DFT results

* tetragonal Au$_{4}$Pd$_{3}$ [I4/mmm]: r2SCAN (remark: without LO-TO splitting) highest phonon wavenumber at q = 0 (without LO–TO splitting) 189 1/cm
* rhombohedral Sc$_{3}$S$_{2}$ [R$\bar{3}$m]: r2SCAN density of electronic states g(E) within roughly 0.2 eV on either side of the Fermi level 0.854 states/eV per atom